Simulation summary

wurtzite Al0.75Sc0.25N with Mg on 8.33% of the cation sites and Si on 8.33% of the cation sites, stress-free, one quasi-random Al28Sc12Si4Mg4N48 cell / DFT-LDA (remark: the same calculation in r2SCAN+rVV10 missed its lab check) / electromechanical coupling kt²: 19.8 %